Calculated properties

MgCd5S4Te2 in P3m1, trigonal | AM05 (remark: doubtful: the gap is so narrow that the bands may be crossed or inverted) | theoretical band-gap energy: 0.09 eV
Au2CdSiTe4 in I-42m, tetragonal | HSE | theoretical band-gap energy: 0.37 eV
Pb6GeSi5 in P3m1, trigonal, on the lattice of Sn6GeSi5 | GGA-PBEsol | theoretical band-gap energy: 0.00 eV
KHI2 in R-3m, rhombohedral | AM05 | theoretical band-gap energy: 3.92 eV
Fr4AgBr3 in Cmmm, orthorhombic | HSE | theoretical band-gap energy: 2.30 eV
Ba2Pt2Pd2P3 in I-4m2, tetragonal, on the lattice of Ca2Pt2Pd2P3 | HSE | theoretical band-gap energy: 0.00 eV
tetragonal zircon BiVO4 in I41/amd, tetragonal | GGA-PBEsol | theoretical band-gap energy: 2.59 eV
IrBiSe in P213, cubic | DD-r2SCANH | theoretical band-gap energy: 1.03 eV
Ba3ZnSe4 in R-3c, +1.6% uniaxial strain along [0001], other dimensions held | GW (G0W0 from HSE06) | theoretical band-gap energy: 3.09 eV
PbBeZn2Te4 in P3m1 | r2SCANh | theoretical band-gap energy: 1.05 eV
ZrCuSi in P63/mmc, hexagonal | HSE | theoretical band-gap energy: 0.00 eV
Bi in Pnma, orthorhombic, started as P21/m | r²SCAN | theoretical band-gap energy: 0.00 eV [observed: Bi (phase not stated): band gap 0.8 eV (monolayer, planar honeycomb bonded to SiC(0001), topologically nontrivial gap)]